Simulation summary

AlVO4 in F-43m, P substituting for O, 1 in 16
functional: DD-RSH-CAM
remark: doubtful
theoretical max. energy gap near E_F: 4.728 eV

TiW₂(001) surface in I4/mmm, t_film = 9.5 Å
functional: MVS
theoretical energy band gap: 0.00 eV

ordered Sn₀.₁₂₅Ge₀.₂₅Si₀.₆₂₅ in Pm, P_Ge (next to 3 Si and 1 Sn), substituted fraction x = 1/8
functional: HSE06
remark: doubtful: it includes the strain energy of another functional's geometry
substitution energy: 0.49 eV

Zr₄PtAg in P4/mmm
functional: HSE06
density of electronic states g(E) within roughly 0.4 eV on either side of the Fermi level: 0.460 states/eV per atom

Fe₂Te in P3̄m1, Ru_Fe (10-fold site), substituted fraction x = 1/16
functional: PET-OMat-S (machine-learned potential)
remark: doubtful: it includes the strain energy of another functional's geometry
substitution energy: 0.20 eV

InTaO₄ in C2
functional: r2SCAN
formation energy: -2.62 eV atom⁻¹

Mo₂CoNi₂Si₄ in Imm2
functional: vdW-DF2
formation energy: 0.03 eV atom⁻¹

Ta₃B₂As in P6₃/mmc, neutral As_B, pure-element reservoirs, 36-atom supercell
functional: N12
remark: doubtful: it includes the strain energy of another functional's geometry
defect formation enthalpy ΔH_f: 1.94 eV